Formula  Symmetry  System  Theory  Remark  Surface energy γ [J m-2]
IrY3  Pnma, orthorhombic  (100) slab, 7.2 Å thick film  LDA  doubtful: it includes the strain energy of another functional's geometry  1.54
AgMo6  Fmmm, orthorhombic  (100) slab, 7.8 Å thick film  PET-OMAD-S (machine-learned potential)  -  3.00
TiAuZn2  F-43m  (110) surface, 6.6 Å film  LDA  doubtful: it includes the strain energy of another functional's geometry  1.63
Al2Rh6B  Fm-3m, cubic  (111) slab, 9.0 Å thick film  PBEsol  -  2.15
strontium sulfite  P21/m, monoclinic  (010) slab, 10.5 Å thick film  rVV10  doubtful: it includes the strain energy of another functional's geometry  0.78
Ni3Pt2Co2  C2/m, monoclinic  (100) slab, 8.0 Å thick film  r²SCAN  -  2.44
PbCaBa  P4/nmm, tetragonal  (101) slab, 4.4 Å thick film  WC  doubtful: it includes the strain energy of another functional's geometry  0.52
Ti2ZrC3  I4/mmm, tetragonal  (110) slab, 8.9 Å thick film  LDA  doubtful: it includes the strain energy of another functional's geometry  1.87
VZr2N2  C2/m, monoclinic  (110) slab, 8.2 Å thick film  r²SCAN+rVV10  doubtful: it includes the strain energy of another functional's geometry  2.98
InPd  C2/m, monoclinic  (100) slab, 6.6 Å thick film  r²SCAN  -  1.37
Ga2RhSr6  P-62m, hexagonal  (10-10) slab, 22.9 Å thick film  BEEF-vdW  doubtful: it includes the strain energy of another functional's geometry  0.49
Ni2CeAs2  P4/nmm, tetragonal  (100) slab, 6.3 Å thick film  MACE-MPA-0 (machine-learned potential)  -  0.95